Formula & Space group & System & Theory & Remark & Result & experiment \\
\hline
titanium dioxide(B) & - & - & GFN1-xTB (tight binding) & - & calculated bandgap 2.09 eV & band gap 3.15 eV (bronze, TiO2(B)) \\
NbSn$_2$S$_3$Se$_3$ & R3, No. 146 & - & r2SCAN+rVV10 & - & power reflection coefficient at 589 nm 28.35 %; index of refraction at 589 nm 2.851; extinction coefficient at 589 nm 1.042; index of refraction at 193 nm 1.953; extinction coefficient at 193 nm 2.247 & - \\
IrRh$_6$Zn & P4/mmm, No. 123 & - & TM & doubtful: the average over energy may be far from the value at the Fermi level itself, and can even change the other way & density of states within about 0.2 eV of the Fermi energy 0.950 states/eV per atom & - \\
SiGe$_8$C$_7$ & P3m1, No. 156 & - & rev-vdW-DF2 & - & average volume per atom 13.9 Å³/atom & - \\
C7H4Br2Se & P21/m & - & rVV10 & - & calculated bandgap 0.83 eV & - \\
Al$_2$GaSb$_2$As & I4mm, No. 107 & - & LAK & - & density of states within about 0.2 eV of the Fermi energy 0.477 states/eV per atom & - \\
Ni$_3$IrPt$_4$ & I4/mmm, No. 139 & - & WC & - & net magnetic moment μ 0.35 μB/atom & - \\
GeTiSe$_3$ & R$\bar{3}$, No. 148 & - & rev-vdW-DF2 & - & density of states within about 0.2 eV of the Fermi energy 0.587 states/eV per atom & - \\
RhBiSe & P2$_1$3, No. 198 & +1% (111) biaxial strain & sX-LDA & - & calculated direct band gap 0.811 eV & - \\
C$_8$H$_{28}$F$_6$N$_2$O$_4$V$_2$ & P$\bar{1}$, No. 2 & - & HSE06+D3(BJ) & - & net magnetic moment μ 0.04 μB/atom & - \\
ordered Cs$_{0.5}$Rb$_{0.5}$MgSb$_{0.75}$As$_{0.25}$ & I4mm, No. 107 & - & HISS & - & bulk elastic modulus 20 GPa & - \\
Ni4BPb & P4/mmm & - & DFT (LDA) & - & calculated bandgap 0.00 eV & - \\